At the MACE-MPA-0 (machine-learned potential) level, VNiSc2O6 (R3) (remark: without LO-TO splitting) shows a highest phonon wavenumber at q = 0 (without LO–TO splitting) of 638 1/cm.